Calculated properties

orthorhombic MgVO3 (space group Cmcm), Bi_V, site fraction 1/8
functional: HLE16
cell spin magnetic moment: 5.997 Bohr magnetons
largest local spin magnetic moment μ_spin: 1.376 Bohr magnetons